Simulation summary

r2SCAN+SOC gives a neutral Sr-on-Zr antisite in Sr2ZrAlO6 (space group Fm-3m) (40-atom cell) a density of states within about 0.4 eV of the Fermi level of 0.633 states/eV per atom.